Computed values

InNiSe2 (space group P-6m2) by HSE06 => volume 22.4 Å³ per atom